DFT results

Calculations on tetragonal Ca2Bi (No. 139) with r2SCAN+rVV10 yield a bulk modulus of 36 GPa.
Calculations on Y2Sc2O (P4/mmm) with r2SCAN meta-GGA yield a bulk modulus of 69 GPa.